PBEsol run on TiMo3 (space group Cmmm) finished: bulk modulus = 231 GPa
GFN1-xTB (tight binding) run on As2Ga4PSb (space group #25) finished: bulk modulus = 60 GPa
PET-MAD-S 1.6 (machine-learned potential) run on TiRuC (space group P-62m) finished: bulk modulus = 265 GPa
MACE-MPA-0 (machine-learned potential) run on Cs3NbO8 (space group #121) finished: bulk modulus = 31 GPa
PET-OMat-S (machine-learned potential) run on N2NiSn (space group #156) finished: bulk modulus = 147 GPa
PBEsol run on AsB4P2Sb (space group #8) finished: bulk modulus = 141 GPa
PBEsol run on HfN (space group #186) finished: bulk modulus = 200 GPa; vs measured: HfN (rock salt, Fm-3m): bulk modulus = 306 GPa
PET-OMat-S (machine-learned potential) run on Fe2Co3Pd3 (space group P-4m2) finished: bulk modulus = 131 GPa